compound  system  method  remark  result
CH<sub>3</sub>C(O)CC(CH)O* → CH<sub>2</sub>C(O)CC(CH)O* + H* on Mo(110)  -  harmonic transition-state theory on r²SCAN+rVV10//rev-vdW-DF2  the same calculation in rev-vdW-DF2 missed its lab check on barriers  log10 of the forward rate constant in s⁻¹ (200 °C) 4.7; log10 of the forward rate constant in s⁻¹ (300 °C) 6.1; log10 of the forward rate constant in s⁻¹ (400 °C) 7.1; log10 of the backward rate constant in s⁻¹ (300 °C, per site at unit coverages) 4.4
surface step AlH(acac)* → AlH* + acac* on the Co(0001) surface  acac: acetylacetonate  harmonic transition-state theory on rev-vdW-DF2  this method missed its lab check on barriers  log10 of the forward rate constant in s⁻¹ (200 °C) -3.9; log10 of the forward rate constant in s⁻¹ (300 °C) -1.3; log10 of the forward rate constant in s⁻¹ (400 °C) 0.6; log10 of the backward rate constant in s⁻¹ (300 °C, per site at unit coverages) 10.7
N<sub>2</sub>H<sub>4</sub>* → NH<sub>2</sub>NH* + H* on Ir(111)  -  harmonic transition-state theory on rev-vdW-DF2  this method missed its lab check on barriers  log10 of the forward rate constant in s⁻¹ (200 °C) 7.1; log10 of the forward rate constant in s⁻¹ (300 °C) 8.1; log10 of the forward rate constant in s⁻¹ (400 °C) 8.8; log10 of the backward rate constant in s⁻¹ (300 °C, per site at unit coverages) 4.6; log10 of the reaction probability per collision from the gas (300 °C) 0.0
the reaction Ru(chd)(CO)3* + O* → Ru(CO)3* + cyclo[CH(O)CH2CH2CHCHCH]* on Ru(0001)  chd: 1,3-cyclohexadiene  harmonic transition-state theory on optB88-vdW//rev-vdW-DF2  the same calculation in rev-vdW-DF2 missed its lab check on barriers; only an estimate, as no saddle converged  log10 of the forward rate constant in s⁻¹ (200 °C, per site at unit coverages) -9.3; log10 of the forward rate constant in s⁻¹ (300 °C, per site at unit coverages) -5.0; log10 of the forward rate constant in s⁻¹ (400 °C, per site at unit coverages) -1.9; log10 of the backward rate constant in s⁻¹ (300 °C, per site at unit coverages) -4.3
CH<sub>2</sub>CCCH* dissociation into CH<sub>2</sub>CC* and CH* on Rh(211)  -  harmonic transition-state theory on r²SCAN+rVV10//rev-vdW-DF2  the same calculation in rev-vdW-DF2 missed its lab check on barriers; the slab's lower magnetic state isn't used  log10 of the forward rate constant in s⁻¹ (200 °C) 0.9; log10 of the forward rate constant in s⁻¹ (300 °C) 3.0; log10 of the forward rate constant in s⁻¹ (400 °C) 4.5; log10 of the backward rate constant in s⁻¹ (300 °C, per site at unit coverages) -3.3
Ta(NH<sub>2</sub>)I<sub>2</sub>_ad + H_ad → Ta(NH<sub>2</sub>)I_ad + HI_ad on TaN(10-11) (ε phase, N-terminated)  -  harmonic transition-state theory on rev-vdW-DF2  this method missed its lab check on barriers; a much lower path may exist; no saddle, and the path may rise further  log10 of the forward rate constant in s⁻¹ (200 °C, per site at unit coverages) -17.3; log10 of the forward rate constant in s⁻¹ (300 °C, per site at unit coverages) -12.0; log10 of the forward rate constant in s⁻¹ (400 °C, per site at unit coverages) -8.2; log10 of the backward rate constant in s⁻¹ (300 °C, per site at unit coverages) 4.6
reaction Ru(cyclo[CCHCHCHCH])(Cp)* → Ru(Cp)* + cyclo[CCHCHCHCH]* on Ru/Si-terminated CsCl-type RuSi(110)  -  harmonic transition-state theory on optB88-vdW//rev-vdW-DF2  the same calculation in rev-vdW-DF2 missed its lab check on barriers; the saddle has no imaginary mode on a rigid slab; the barrier may be too low, as DFT didn't follow the whole path  log10 of the forward rate constant in s⁻¹ (200 °C) 1.6; log10 of the forward rate constant in s⁻¹ (300 °C) 3.6; log10 of the forward rate constant in s⁻¹ (400 °C) 5.0; log10 of the backward rate constant in s⁻¹ (300 °C, per site at unit coverages) 6.2
cleavage of adsorbed SiHN(CH<sub>3</sub>)<sub>2</sub> into adsorbed SiN(CH<sub>3</sub>)<sub>2</sub> and one H adatom on the Si-terminated (021) face of TiSi<sub>2</sub> in the C49 structure (lattice constants ordered a < c < b)  -  harmonic transition-state theory on r²SCAN+rVV10//rev-vdW-DF2  the same calculation in rev-vdW-DF2 missed its lab check on barriers  log10 of the forward rate constant in s⁻¹ (200 °C) 10.3; log10 of the forward rate constant in s⁻¹ (300 °C) 11.1; log10 of the forward rate constant in s⁻¹ (400 °C) 11.6; log10 of the backward rate constant in s⁻¹ (300 °C, per site at unit coverages) 5.8